formula  system  functional  remark  binding energy of occupied level 10 (counted from the highest, with levels of like energy grouped) [eV]  binding energy of occupied level 11 (counted from the highest, with levels of like energy grouped) [eV]  binding energy of occupied level 12 (counted from the highest, with levels of like energy grouped) [eV]  binding energy of occupied level 13 (counted from the highest, with levels of like energy grouped) [eV]  binding energy of occupied level 14 (counted from the highest, with levels of like energy grouped) [eV]
gaseous BCl3(NCMe)  name: (acetonitrile)trichloroboron  G0W0@ωB97X-D3(BJ)//ωB97X-D3(BJ)  not checked against measurements  20.5  24.1  25.8  26.6  31.6